formula	case	theory	remark	result
gas-phase ligand exchange Ru(C2H5)Cp(CO)2 + AlCl3 → Ru(C2H5)Cl(CO)2 + AlCpCl2	-	PBE0-D3(BJ)//ωB97X-D3(BJ)	not checked against measurements	298 K reaction enthalpy 140.5 kJ mol⁻¹
the gas-phase reaction Al(dmap)(CH3)2 → Al(CH3N(CH2)CH2CH(CH3)O)(CH3) + CH4	dmap: 1-dimethylamino-2-propoxide	CCSD(T)//PBE0-D3(BJ)	not checked against measurements	ΔH_298K of reaction 102.6 kJ mol⁻¹
the gas-phase reaction MoOF4 + SiH(NH2)3 → MoH(OSi(NH2)3)F4	second reactant: a molecular model of a hydride on nitride; surface modeled: silicon nitride	CCSD(T)//ωB97X-D3(BJ) (ωB97X-V for some structures)	not checked against measurements; the new group bends back onto the metal, which a surface may not allow	298 K reaction enthalpy -27.7 kJ mol⁻¹
the gas-phase reaction MoCp(allyl)(CO)2 + H2 → Mo(allyl)H(CO)2 + CpH	-	ωB97M(2)//PBE0-D3(BJ)	not checked against measurements	ΔH_298K for the reaction 315.9 kJ mol⁻¹
gas-phase reaction SiI3CH3 → SiI2CH3 + I	-	PBE0-D3(BJ)	-	ΔH_298K of reaction 287.3 kJ mol⁻¹; ΔrS at 298 K, 1 bar 150 J/(mol K)
gas-phase reaction Ru(acac)2(CO)2 → Ru(acac)2(CO) + CO	acac: acetylacetonate	ωB97M(2)//PBE0-D3(BJ)	the same calculation in ωB97M-V missed its lab check	ΔH_298K of reaction 173.2 kJ mol⁻¹
gas-phase reaction TiCl4 + Si(CH3)(OSiH3)3 → Ti(CH3)Cl3 + SiCl(OSiH3)3	second reactant: a molecular model of a methyl; surface modeled: a low-k organosilicate	PW6B95-D3(BJ)//ωB97X-D3(BJ)	not checked against measurements	298 K reaction enthalpy 67.6 kJ mol⁻¹
gas-phase reaction Al(C2H5)3 → Al(C2H5)2 + C2H5	-	r2SCAN-D4//PBE0-D3(BJ)	not checked against measurements	ΔH_298K of reaction 290.0 kJ mol⁻¹
the gas-phase reaction SiCl3OCH3 → SiCl3OCH2 + H	-	rev-vdW-DF2//PBE0-D3(BJ)	not checked against measurements	ΔH_298K of reaction 407.2 kJ mol⁻¹
gas-phase reaction Si(nBu)Cl3 → SiHCl3 + C4H8	C4H8: 1-butene	CCSD(T)//PBE0-D3(BJ)	not checked against measurements	ΔH_298K for the reaction 136.2 kJ mol⁻¹
gas-phase reaction PH2I → PH + HI	-	r2SCAN-D4//PBE0-D3(BJ)	not checked against measurements	ΔH_298K for the reaction 234.7 kJ mol⁻¹
gas-phase reaction In(NEtMe) → InH + MeN=CHMe	-	CCSD(T)//PBE0-D3(BJ)	not checked against measurements	ΔH_298K for the reaction 129.5 kJ mol⁻¹